Compound; System; Functional; Remark; Shortest bond length C-H [Å]; Longest bond length C-H [Å]; Bond length C-N [Å]; Height above the adsorbate-free surface's top heavy atom [Å]
α-cristobalite SiO2(101) surface with 4.9 single silanol groups per nm²; "C atom (in C7H11NZr; bonded to 3 H and N; one of 2 alike) of the adsorbed product of the step O-Zr(C5H5)(NMe2)2* + H → O-Zr(C5H5)(NMe2)* + HNMe2 (earlier: ZrCp(NMe2)3 binds at O-H and loses NMe2 as HNMe2), adsorbed at a surface density of 0.61 × 10¹⁴ per cm²"; r2SCAN+rVV10; the product may have lower forms; 1.09; 1.10; 1.46; 1.4